With LAK on r²SCAN geometries, we obtain for a Ga atom (bonded to 4 O; 2.90 Å from the defect) at an O vacancy holding two H (charge +2; as one H on metal and a hydroxyl; the missing O was bonded to 2 Ga and 1 Zn; nearest metals Ga at 1.9 Å, Ga at 1.9 Å, Ga at 2.9 Å, Zn at 3.0 Å and Zn at 3.3 Å) in amorphous Ga-Zn oxide (Ga:Zn = 1:2) (remark: such values missed their lab check; a learned potential made the glass) a ⁷¹Ga quadrupolar coupling constant C_Q of -5.7 MHz. With LAK on r²SCAN geometries, we obtain for a Ga atom (bonded to 4 O; 3.66 Å from the defect) at an O vacancy (charge 0; the missing O was bonded to 3 Ga; nearest metals Ga at 1.4 Å, Ga at 2.2 Å, Ga at 2.8 Å, Zn at 3.3 Å and Ga at 3.3 Å) in amorphous Ga-Zn oxide (Ga:Zn = 2:1) (remark: such values missed their lab check; a learned potential made the glass) a ⁷¹Ga quadrupolar coupling constant C_Q of -10.2 MHz. Calculations on a Ga atom (bonded to 4 O at 1.81 to 1.88 Å) (the higher in coupling of 2 such) in amorphous InGaO_x (In/Ga = 1/5) (defect-free, quenched sample 8) with r2SCAN (remark: such values missed their lab check; a learned potential made the glass) yield a ⁷¹Ga quadrupolar coupling constant C_Q of 17.2 MHz and a quadrupole asymmetry parameter η of 0.62. Calculations on a Ga atom (neighbours O at 1.86, 1.89, 1.98 and 2.07 Å; H at 1.65 Å; nearest metal Zn at 3.01 Å; 1.65 Å from the defect) at an O vacancy with one H 3.3 Å away (charge -1; as H on metal; the missing O was bonded to 2 Ga and 1 Zn; the metals nearest to the vacant site are In at 1.5 Å, Ga at 1.8 Å, Zn at 2.1 Å, In at 3.2 Å and Ga at 3.3 Å) in In-Ga-Zn oxide (amorphous, 1:2:1 metal atomic ratio) with LAK on r²SCAN geometries (remark: such values missed their lab check; a learned potential made the glass; metals trap two of the electrons, and in HSE06 such forms are almost never as stable as charge +1) yield a ⁷¹Ga quadrupolar coupling constant C_Q of -19.8 MHz and a quadrupole asymmetry parameter η of 0.61. Calculations on a Ga atom (bonded to 4 O; 3.99 Å from the defect) at an O vacancy (charge +2; the missing O was bonded to 2 Ga and 1 Zn; nearest metals Ga at 2.1 Å, Ga at 2.4 Å, Ga at 2.8 Å, Ga at 3.0 Å and Zn at 3.2 Å) in In-Ga-Zn oxide (amorphous, 1:4:1 metal atomic ratio) with HSE06 on r²SCAN geometries (remark: such values missed their lab check; a learned potential made the glass) yield a ⁷¹Ga quadrupolar coupling constant C_Q of -17.9 MHz. Calculations on a Ga atom (bonded to 4 O; 3.52 Å from the defect) at an O vacancy holding one H (charge -1; as H on metal; the missing O was bonded to 2 Ga and 1 Zn; nearest metals Ga at 1.8 Å, Ga at 1.8 Å, Zn at 2.4 Å, Zn at 3.0 Å and Zn at 3.3 Å) in amorphous GaZnO_x (Ga/Zn = 1/1) with LAK on r²SCAN geometries (remark: such values missed their lab check; a learned potential made the glass; metals trap two of the electrons; the sign means little, as η is near 1) yield a ⁷¹Ga quadrupolar coupling constant C_Q of 10.0 MHz. With r2SCAN, we obtain for a Ga atom (bonded to 4 O; 3.58 Å from the defect) at an O vacancy (charge +2; the missing O was bonded to 2 Ga; nearest metals Ga at 2.5 Å, Ga at 2.9 Å, Ga at 3.2 Å, Ga at 3.4 Å and Ga at 3.6 Å) in Ga₂O₃ in the amorphous phase (remark: such values missed their lab check; a learned potential made the glass; includes a lasting rearrangement of the glass) a ⁷¹Ga quadrupolar coupling constant C_Q of -16.8 MHz and a quadrupole asymmetry parameter η of 0.67. Calculations on a Ga atom (bonded to 4 O; 3.25 Å from the defect) at interstitial H (charge -1; as a hydroxyl; nearest metals Ga at 2.3 Å, Ga at 2.4 Å, Ga at 2.4 Å, Zn at 2.7 Å and Ga at 3.1 Å) in amorphous GaZnO_x (Ga/Zn = 5/1) with LAK on r²SCAN geometries (remark: such values missed their lab check; a learned potential made the glass; metals trap two of the electrons; includes a lasting rearrangement of the glass) yield a ⁷¹Ga quadrupolar coupling constant C_Q of 21.5 MHz. With LAK on r²SCAN geometries, we obtain for a Ga atom (bonded to 4 O; 2.44 Å from the defect) at interstitial H (charge +1; as a hydroxyl; nearest metals Ga at 2.4 Å, In at 2.6 Å, Ga at 2.7 Å, Zn at 2.9 Å and Ga at 3.2 Å) in In-Ga-Zn oxide (amorphous, 1:3:2 metal atomic ratio) (remark: such values missed their lab check; a learned potential made the glass) a ⁷¹Ga quadrupolar coupling constant C_Q of -17.5 MHz. Calculations on a Ga atom (bonded to 4 O; 3.73 Å from the defect) at an O vacancy (charge 0; the missing O was bonded to 1 In and 2 Ga; nearest metals Ga at 1.7 Å, Ga at 1.8 Å, In at 2.6 Å, In at 3.2 Å and Zn at 3.5 Å) in In-Ga-Zn oxide (amorphous, 2:3:1 metal atomic ratio) with LAK on r²SCAN geometries (remark: such values missed their lab check; a learned potential made the glass) yield a ⁷¹Ga quadrupolar coupling constant C_Q of 16.1 MHz. Calculations on a Ga atom (bonded to 4 O; 2.62 Å from the defect) at interstitial H (charge -1; as a hydroxyl; nearest metals Ga at 2.3 Å, Ga at 2.5 Å, In at 2.6 Å, Ga at 2.6 Å and In at 2.9 Å) in amorphous InGaO_x (In/Ga = 1/1) with HSE06 on r²SCAN geometries (remark: such values missed their lab check; a learned potential made the glass; metals trap two of the electrons, and in HSE06 such forms are almost never as stable as charge +1; includes a lasting rearrangement of the glass) yield a ⁷¹Ga quadrupolar coupling constant C_Q of -15.9 MHz. Calculations on a Ga atom (bonded to 6 O; 3.64 Å from the defect) at an O vacancy holding two H (charge 0; as two H on metals; the missing O was bonded to 2 In and 2 Ga; nearest metals In at 1.9 Å, Ga at 2.1 Å, In at 2.1 Å, Ga at 2.9 Å and Ga at 3.4 Å) in amorphous InGaO_x (In/Ga = 2/1) with r2SCAN (remark: such values missed their lab check; a learned potential made the glass; includes a lasting rearrangement of the glass) yield a ⁷¹Ga quadrupolar coupling constant C_Q of 23.8 MHz and a quadrupole asymmetry parameter η of 0.44.